| Crystal | Space group | System | Functional | Remark | Result |
|---|---|---|---|---|---|
| Al₃PAs₂ | Imm2 | - | DFT-PBEsol | - | softest optical mode frequency at q = 0 (negative if unstable) 91.85 cm^-1 |
| SnGe2C | P-6m2 | neutral Sn vacancy, 32-atom cell | HISS | doubtful: the moment doesn't fit the electron count, so bands are partly filled on this k-mesh | calculated energy gap between occupied and unoccupied states 0.000 eV; net magnetic moment of the simulation cell (spin only) 1.5 Bohr magnetons; largest atomic spin magnetic moment 0.364 Bohr magnetons |